Calculated properties

| crystal | space group | case | theory | remark | result |
|---|---|---|---|---|---|
| one Ta atom adsorbed on (2×1)-O/Mo(110) with 1/2 ML O at 3-fold hollow sites | - | including reactive configurations with the surface | DFT-PBEsol | the same calculation in r2SCAN+rVV10 missed its lab check; it reacts with the surface, and a lower structure may well be missing | binding energy against the free atom (positive if bound) 7.49 eV |
| Ta2C | P-3m1 | Pd diffusion via vacancies, substitutional on the Ta site, paired with a Ta vacancy, chemical potentials limited by the elemental phases or spontaneous vacancy formation, competing compounds neglected | PBEsol on r²SCAN geometries | the same calculation in r2SCAN missed its lab check; diffusion in real samples may be far faster | activation energy of diffusion with equilibrium vacancies (Ta-rich) 7.87 eV; activation energy of diffusion with equilibrium vacancies (C-rich) 6.87 eV |
| diamond-cubic Ge | Fd-3m | Ga–Li defect pair (Ga(Ge)–Li(i)), expt. lattice, Q = 0 | DFT-r2SCAN | - | Bader charge of Ge (mean over 3 atoms 2.3 Å from the defect's centre) -0.17 e; Bader charge of Ge (mean over 3 atoms 3.2 Å from the defect's centre) -0.14 e; Bader charge of Ge (one atom 3.6 Å from the defect's centre) -0.08 e; Bader charge of Ge (mean over 3 atoms 3.8 Å from the defect's centre) -0.07 e; Bader charge of Ge (one atom 4.2 Å from the defect's centre) 0.00 e; Bader charge of Ge (mean over 3 atoms 5.0 Å from the defect's centre) 0.00 e |
| Al_W with an adjacent Se vacancy in freestanding single-layer 2H-WSe2 | - | - | DFT-HSE06 | not checked against measurements | binding energy (positive if they attract) (between neutral defects) 1.10 eV |
| TaC | Fm-3m | Ir diffusion via vacancies, on the Ta sublattice, in a pair with one Ta vacancy | RPBE on r²SCAN geometries | not checked against measurements; activation energies built on it missed their lab check | migration barrier (in all three dimensions) 4.46 eV; top of the highest hop in which the guest moves (above the lowest guest-vacancy pair) 2.19 eV |
| half-monolayer (2×1) phase of O in triply coordinated sites on W(110) | - | surface W atom (bonded to O and 10 W, and to N of the adsorbate; 1.1 Å below the adsorbate-free surface's top heavy atom) beside the adsorbed product of the step NH3 → NH2* + H* (NH3 dissociates at a bond to H), coverage 0.88 × 10¹⁴ cm⁻² | r²SCAN+rVV10 | the product may have lower forms | bond length W-O 2.08 Å; shortest bond length W-W 2.64 Å; longest bond length W-W 3.22 Å; bond length W-N (to the adsorbate) 2.13 Å |
| hydroxylated m-HfO2(-111) with terminal and bridging OH coverages of 2.3 and 2.3 nm⁻² | - | C atom (in C6H14O2Ti; bonded to H, O and 2 C; C-O 1.45 Å, C-C 1.52 Å) of the adsorbed product of the step O-H* + O-Ti(OiPr)3* → (O)2Ti(OiPr)2* + iPrOH (earlier: Ti(OiPr)4 binds at O-H and loses OiPr as iPrOH), coverage 0.76 × 10¹⁴ cm⁻² | PBEsol ΔSCF on r²SCAN+rVV10 geometries | not checked against measurements; the product may have lower forms | core-level C 1s binding-energy shift (relative to C bonded to H, O and 2 C in gaseous Ti(OiPr)4) -0.94 eV |
| Cu | Fm-3m | cleavage along a (111) plane doped with Mn at Cu sites, Γ_Mn = 9.04 nm⁻² (1 per 2 primitive 2D cells), cell charge q = 0, cleaved between atomic planes spaced by 2.06 Å | r²SCAN+rVV10 on r²SCAN geometries | not checked against measurements | change in the rigid work of separation per Mn atom (from the pure crystal's) -0.02 eV; peak traction (in rigid separation, estimated at r2SCAN's peak opening) 23.9 GPa; relative change in the peak traction (from the pure crystal's, estimated at r2SCAN's peak opening) -0.8 % |
| clean (111) surface of gold | - | etch step CH3Cl(g) → CH3 (on 1 Au) + Cl (on 3 Au) (CH3Cl breaking its C-Cl bond), surface unit cell of 1.16 nm² | rev-vdW-DF2//r²SCAN+rVV10 | not checked against measurements | adsorption energy before reaction (negative if bound) -0.30 eV; reaction energy (from the separated reactants to the product) -0.13 eV |
| gaseous 4-MeC6H4NH2 | - | name: 4-methylaniline | binary-encounter-Bethe (BEB) theory on G0W0 levels//ωB97X-D3(BJ) | not checked against measurements | electron energy at the peak of the ionization cross section 72 eV |
| amorphous Ga-Zn oxide (Ga:Zn = 2:1) | - | O atom (bonded to 1 Ga and 2 Zn; 3.27 Å from the defect) at interstitial H (charge -1; as H on metal; nearest metals Ga at 1.5 Å, Ga at 3.3 Å, Zn at 3.3 Å, Ga at 3.3 Å and Ga at 3.4 Å) | DFT-r2SCAN | such values missed their lab check; a learned potential made the glass; usually not the lowest form at this charge; includes a lasting rearrangement of the glass | quadrupole coupling C_Q of ¹⁷O 4.76 MHz; field-gradient asymmetry η 0.25 |
| lone Mo adatom at a step of Pd(100) whose edge runs along a close-packed row | - | - | DFT-PBEsol | the same calculation in r2SCAN+rVV10 missed its lab check on metal adatoms; one such structure, met by chance | adsorption energy from the free atom, once it has entered or rearranged the surface -7.504 eV |
| gas-phase ligand exchange Rh(EtCp)(chd) + AlCl3 → Rh(chd)Cl + Al(EtCp)Cl2 | - | chd: 1,3-cyclohexadiene | transition-state theory with Eckart tunneling on ωB97M-V//ωB97X-D3(BJ) | not checked against measurements; in ωB97M-V at 300 °C it's limited by the products' separation, so only an upper bound; overstated, as the saddle lies below the reactants | log10 of the reaction probability per collision (100 °C, high-pressure limit) -18.0; log10 of the reaction probability per collision (200 °C, high-pressure limit) -13.9; log10 of the reaction probability per collision (300 °C, high-pressure limit) -11.3; log10 of the reaction probability per collision (400 °C, high-pressure limit) -9.5 |
| α-cristobalite SiO2(101) slab bearing 4.9 single silanols (≡Si-OH) per square nanometer of surface | - | band of the Si-O stretch of OH bonded to Hf and Si (one mode per cell) at the reacting site before the step O-HfCl3* + iPrOH → O-HfCl2(OiPr)* + HCl (earlier: HfCl4 binds at O-H and loses Cl as HCl), 1.6 nm² supercell | DFT-PBEsol | not checked against measurements; less sure, as it couples to atoms that were held | infrared intensity (per cell, field normal to the surface) 40 km/mol |
| AlN(0001) with 3/4 ML of F (1 ML = one per top-layer Al atom) | - | S atom (bonded to H and C, and to Al of the surface; donating an H bond to F) of intact adsorbed EtSH, coverage 1.00 × 10¹⁴ cm⁻² | r²SCAN ΔSCF on r²SCAN+rVV10 geometries | not checked against measurements; the slab has an unscreened polarization field; a bond of the surface opens | core-level S 2p3/2 binding-energy shift (relative to S bonded to H and C in gaseous EtSH) 0.73 eV; initial-state part of the S 2p3/2 shift (relative to S bonded to H and C in gaseous EtSH) 2.29 eV; final-state (screening) part of the S 2p3/2 shift (relative to S bonded to H and C in gaseous EtSH) -1.56 eV |
| W–O bond scission in WO2(OH)-OWO2OH, a molecular model of WO3, via acidic hydrolysis with H3O⁺ in water | - | hydrolytic pathway, 1 M etchant, 3 added explicit waters | ωB97M-V/SMD//B3LYP-D4 | this method missed its lab check; the metal has fewer neighbors than in many solids, so may react far more easily than its film; the metal may hold too few waters; ωB97M-V's barriers on metals are below measured ones; forms with a further bridge, which can be much lower, were left out | Gibbs energy barrier at 25 °C (largest rise from the reactants or any minimum reached first) 43.1 kJ/mol; log10 of the Eyring rate per bond in s⁻¹ (25 °C, 1 mol/L of etchant) 5.2 |
| initially clean Al(111) surface with Br at a coverage of 4.8 × 10¹⁴ cm⁻² | - | recoil ejection of AlBr2 from the surface, single trajectory, E_recoil = 4.764 eV, AlBr2 kicked collectively along the outward normal, 1 Al–Al + 1 Al–Br bonds to the surface, Al depth 0.98 Å below the top atom, cell area 0.83 nm², 0 K | r²SCAN molecular dynamics | - | angle of its flight from the normal (as the AlBr3 comes clear) 22 degrees; kinetic energy of its lateral motion (as the AlBr3 comes clear) 0.01 eV; kinetic energy of its rotation and vibration (as the AlBr3 comes clear) 0.47 eV; kinetic energy of the slab (as the AlBr3 comes clear) 1.39 eV; largest displacement in the slab (as the AlBr3 comes clear) 3.81 Å |
| wurtzite-structure CdSe (P6₃mc) with an I concentration of 1.1×10²¹ cm⁻³, i.e. 6.25% of the Se replaced | - | periodic impurity array (q = 0), undoped r2SCAN+rVV10 latt. params., w/o SOC | TASK on r²SCAN geometries | not checked against measurements | Fermi level above the conduction band edge (undoped host with as many electrons in jellium) 1.375 eV |
| pre-reaction complex of the gas-phase protolysis Ti(CH3O)2Cl2 + CH3OH → Ti(CH3O)3Cl + HCl | - | in the singlet electronic state | ωB97M-V//ωB97X-D3(BJ) | not checked against measurements | enthalpy at 298 K relative to the separated reactants -51.6 kJ/mol |
| 1T-HfS2 | - | Hf-site Ba, atoms exchanged with reservoirs of the pure elements | DFT-HSE06 | a hybrid suits this metal reservoir poorly; not checked against measurements | formation energy with Fermi level in mid gap 3.38 eV; most stable charge with Fermi level in mid gap 0.00 e; formation energy with Fermi level at valence band top (charge +2) 1.97 eV; formation energy with Fermi level at valence band top (charge 0) 3.38 eV |
| the aqueous cleavage of the Si-Br bond of Si(SiH3)3-Br (a cluster model of silicon after a halogen's etch) by water (helped by H3PO4) | - | 3 further explicit waters, etchant at 1 mol/L, associative path | ωB97M-V/SMD//B3LYP-D4 | this method missed its lab check; another of the molecules may react from a side branch more easily; rough, as its top isn't a saddle | Gibbs energy barrier at 25 °C (largest rise from the reactants or any minimum reached first) 33.4 kJ/mol; log10 of the Eyring rate per bond in s⁻¹ (25 °C, 1 mol/L of etchant) 6.9; log10 of the second-order Eyring rate constant per bond in L mol⁻¹ s⁻¹ (25 °C, dilute limit) 6.9 |
| amorphous InGaZnO4 quenched at 3 K/ps | - | Ga atom (with a share of the trapped electrons; neighbours O at 1.86, 1.87 and 1.91 Å; nearest metal In at 2.64 Å; 2.58 Å from the defect) at an O vacancy holding one H (charge -1; as H on metal; the missing O was bonded to 1 In, 1 Ga and 1 Zn; nearest metals Zn at 1.7 Å, In at 2.0 Å, Ga at 2.6 Å, Ga at 3.4 Å and Ga at 3.6 Å) | LAK on r²SCAN geometries | such values missed their lab check; a learned potential made the glass; metals trap two of the electrons, and in HSE06 such forms are almost never as stable as charge +1 | quadrupole coupling C_Q of ⁷¹Ga 29.7 MHz; field-gradient asymmetry η 0.16 |
| bare CoSi2(111), ending in a Si-Co-Si trilayer | - | ordered monolayer of the thiol C8H18S (R-SH → RS* + ½ H2, R = octyl), Γ = 4.1 molecules nm⁻², 2/cell | rev-vdW-DF2 | - | number of gauche bonds in the tails 0 per cell; mean number of bonds to the surface 2 per molecule; mean bond length from the molecule's S to the surface's Si 2.22 Å; mean bond length from the molecule's S to the surface's Co 2.33 Å |
| 2H-WS2 | - | Nb–vacancy defect pair (Nb(W)–Vac(S)), 2H polytype, at the measured lattice, charge -1, atom: Nb with 5 S at 2.42 to 2.44 Å and 2 W at 3.05 Å, part of the defect | DFT-r2SCAN | - | Bader charge of Nb (ground state) 1.49 e |
| the gas-phase protolysis SiHCl3 + CH3SH → SiHCl2SCH3 + HCl | - | - | ωB97M-V//ωB97X-D3(BJ) | - | Eckart tunneling factor at the highest transition state (100 °C) 1.2; Eckart tunneling factor at the highest transition state (200 °C) 1.1; Eckart tunneling factor at the highest transition state (300 °C) 1.1; Eckart tunneling factor at the highest transition state (400 °C) 1.1 |
| clean GaN(10-10) surface | - | ordered monolayer of the thiol C12H10S (R-SH → RS* + H*, R = biphenyl-4-yl, H* on a surface anion) | rev-vdW-DF2 | this kind of calculation missed its lab check | packing density with the lowest energy per molecule (out of 2.43, 3.04 and 4.06) 2.43 molecules/nm² |
| amorphous In-Ga-Zn oxide (In:Ga:Zn = 1:1:2) | - | O atom (bonded to 1 In, 1 Ga and 1 Zn; 3.59 Å from the defect) at an O vacancy (charge 0; the missing O was bonded to 1 Ga and 2 Zn; nearest metals Zn at 1.6 Å, Ga at 1.6 Å, Zn at 2.1 Å, Zn at 3.3 Å and Ga at 3.3 Å) | LAK on r²SCAN geometries | such values missed their lab check; a learned potential made the glass; includes a lasting rearrangement of the glass | quadrupole coupling C_Q of ¹⁷O 5.51 MHz |
| surface reaction BHF2_ads → BF2_ads + H_ads on single-crystal Rh(100) | - | - | harmonic transition-state theory on optB88-vdW//rev-vdW-DF2 | the same calculation in rev-vdW-DF2 missed its lab check on barriers; no saddle was found on the path | log10 of the forward rate constant in s⁻¹ (200 °C) 13.0; log10 of the forward rate constant in s⁻¹ (300 °C) 13.1; log10 of the forward rate constant in s⁻¹ (400 °C) 13.1; log10 of the backward rate constant in s⁻¹ (300 °C, per site at unit coverages) 4.6; log10 of the reaction probability per collision from the gas (300 °C) -0.5 |
| alpha-Al2O3 | R-3c | C–Y defect pair (C(Al)–Y(Al)), ground-state configuration in each charge state | DFT-r2SCAN | not checked against measurements | relaxation volume (charge 0) 13.7 Å³ |
| amorphous In-Ga-Zn oxide (In:Ga:Zn = 10:1:1) | - | O atom (bonded to 4 In; 3.04 Å from the defect) at an O vacancy with one H 2.5 Å away (charge -1; as H on metal; the missing O was bonded to 2 In and 1 Ga; the metals nearest to the vacant site are In at 1.4 Å, Ga at 1.6 Å, In at 2.2 Å, In at 3.2 Å and In at 3.5 Å) | LAK on r²SCAN geometries | such values missed their lab check; a learned potential made the glass; metals trap two of the electrons, and in HSE06 such forms are almost never as stable as charge +1 | quadrupole coupling C_Q of ¹⁷O -1.69 MHz |
| O_i near the SiO2/Al0.25Ga0.75N interface, both polar faces of Al0.25Ga0.75N | - | 5.1 Å into the Al0.25Ga0.75N from interface 2, the N face, (000-1), of Al0.25Ga0.75N against SiO2, bonded to 2 Al + 2 Ga at charge +2, bonded to 3 Al at charge -2 | DFT-HSE06 | one site in one model; this method missed its lab check | isotropic N-14 hyperfine coupling of the atom with the most spin (charge state -1) 31.6 MHz |
| cristobalite-like GeSe2 | I-42d | Ge-site Pd | DFT-HSE06 | - | distance from the Pd atom to its nearest neighbour, Se (charge +2) 2.42 Å; displacement of the Pd atom from the lattice site (charge +2) 1.71 Å; distance from the Pd atom to its nearest neighbour, Se (charge 0) 2.39 Å; displacement of the Pd atom from the lattice site (charge 0) 0.53 Å; distance from the Pd atom to its nearest neighbour, Se (charge -1) 2.42 Å; displacement of the Pd atom from the lattice site (charge -1) 0.36 Å |